DFT-HSE06 run on AlGa7As8 (F-43m, No. 216), P-for-Al substitution (P_Al), alloy with an ordered atomic arrangement finished: zero-phonon energy for electron capture at a centre of charge +2 = 0.75 eV, reorganisation energy λ for electron capture by a centre of charge +2 = 0.20 eV, mean phonon energy E_ph for capture of an electron by the +2 charge state = 23 meV, lower limit of the Huang-Rhys parameter for electron capture at q = +2 = 8.6, classical electron capture barrier ΔE_b (initial charge +2) = 0.37 eV, luminescence peak if a centre of charge +2 captures an electron radiatively = 0.54 eV
DD-RSH-CAM run on HfZrO4 (Cmmm), Re on Hf's site finished: zero-phonon energy for electron capture at a centre of charge +1 = 3.56 eV, reorganisation energy λ for electron capture by a centre of charge +1 = 1.10 eV, mean phonon energy E_ph for capture of an electron by the +1 charge state = 85 meV, lower limit of the Huang-Rhys parameter for electron capture at q = +1 = 12.9, classical electron capture barrier ΔE_b (initial charge +1) = 1.37 eV, luminescence peak if a centre of charge +1 captures an electron radiatively = 2.46 eV
DD-RSH-CAM run on luzonite AlGa3As4, W-for-Ga substitution (W_Ga), alloy with an ordered atomic arrangement finished: 0–0 transition energy for hole capture starting from charge state 0 = 1.06 eV, reorganization energy for hole capture by the q = 0 defect = 0.09 eV, peak photon energy emitted if hole capture by the 0 charge state is radiative = 0.97 eV, photoluminescence linewidth at 300 K for recombination of a valence-band hole with the defect in charge state 0 = 0.16 eV
DFT-HSE06 run on Dy2O3 (Ia-3), Ni-on-Dy substitution, at the 8a Wyckoff position with 6 O nearest neighbours, average distance 2.28 Å (remark: this method missed its lab check on levels) finished: zero-phonon energy for electron capture at a centre of charge 0 = 4.03 eV, reorganisation energy λ for electron capture by a centre of charge 0 = 1.43 eV, mean phonon energy E_ph for capture of an electron by the 0 charge state = 62 meV, lower limit of the Huang-Rhys parameter for electron capture at q = 0 = 23.1, classical electron capture barrier ΔE_b (initial charge 0) = 1.19 eV, luminescence peak if a centre of charge 0 captures an electron radiatively = 2.60 eV
DD-RSH-CAM run on Zn3MgSe4 (P-43m, No. 215), W-for-Zn substitution (W_Zn), alloy with an ordered atomic arrangement finished: zero-phonon energy for electron capture at a centre of charge +2 = 1.87 eV, reorganisation energy λ for electron capture by a centre of charge +2 = 0.43 eV, mean phonon energy E_ph for capture of an electron by the +2 charge state = 25 meV, lower limit of the Huang-Rhys parameter for electron capture at q = +2 = 17.2, classical electron capture barrier ΔE_b (initial charge +2) = 1.21 eV, luminescence peak if a centre of charge +2 captures an electron radiatively = 1.44 eV
DD-RSH-CAM run on AlIn3As4 (P-43m, No. 215), Re-for-In substitution (Re_In), alloy with an ordered atomic arrangement finished: zero-phonon energy for electron capture at a centre of charge +1 = 0.59 eV, reorganisation energy λ for electron capture by a centre of charge +1 = 0.09 eV, luminescence peak if a centre of charge +1 captures an electron radiatively = 0.50 eV, emission linewidth at 300 K for electron capture by the +1 charge state = 0.16 eV
DD-RSH-CAM run on Al8SbAs7 (F-43m), O on Sb's site, an ordered alloy (remark: a charge may not be stable; this method missed its lab check on levels) finished: 0–0 transition energy for hole capture starting from charge state 0 = 1.15 eV, reorganization energy for hole capture by the q = 0 defect = 0.46 eV, mean phonon energy ħω for hole capture at q = 0 = 31 meV, lower bound on the Huang–Rhys factor S for hole capture in charge state 0 = 14.6, classical barrier ΔE_b for non-radiative hole capture in the 0 charge state = 0.26 eV, peak photon energy emitted if hole capture by the 0 charge state is radiative = 0.69 eV
DD-RSH-CAM run on Al3InAs4 (P-43m, No. 215), Co at an interstitial site (Co_i), alloy with an ordered atomic arrangement (remark: a lower state may be missing; this method missed its lab check on levels) finished: zero-phonon energy for electron capture at a centre of charge +2 = 1.28 eV, reorganisation energy λ for electron capture by a centre of charge +2 = 0.44 eV, luminescence peak if a centre of charge +2 captures an electron radiatively = 0.85 eV, emission linewidth at 300 K for electron capture by the +2 charge state = 0.36 eV